First-principles data

| formula | system | method | remark | result |
|---|---|---|---|---|
| ZnBr* + H* → Zn* + HBr* on the Mo(110) surface | - | rev-vdW-DF2 | this method puts whole depositions too far uphill | reaction energy (each species adsorbed separately) 1.93 eV |
| reaction cyclo[CH(CH(CH3)2)CH2CH2CH(CH3)CH2CH2]* → cyclo[C(CH(CH3)2)CH2CH2CH(CH3)CH2CH2]* + H* on Ru(10-11) | - | rev-vdW-DF2 | not checked against measurements | reaction energy (each species adsorbed separately) 0.06 eV |
| decomposition of adsorbed hexafluoroacetylacetonate to adsorbed CF3C(O)CC(CF3)O and adsorbed H on Ir(211) | hfac: hexafluoroacetylacetonate | r²SCAN+rVV10//rev-vdW-DF2 | not checked against measurements | reaction energy (each species adsorbed separately) -0.30 eV |
| OH-terminated amorphous SiO2 (4.1 OH nm⁻²) | reaction O-[C3H9Si]* + Hf(NEtMe)4 → O-Hf(NEtMe)3* + [C3H9Si]NEtMe (Hf(NEtMe)4 = tetrakis(ethylmethylamido)hafnium) at a full inhibitor layer of (dimethylamino)trimethylsilane (bound by SiMe3(NMe2) + H* → SiC3H9* + C2H7N; 2.8 per nm²), less one molecule per cell,, 1.45 nm² of surface per supercell | HSE06-D3(BJ)//r²SCAN+rVV10 | not checked against measurements; one patch of a glass that a learned potential made; other bonds change too; the slab has a lower form | reaction energy (from the separated reactants to the separated products) -2.02 eV |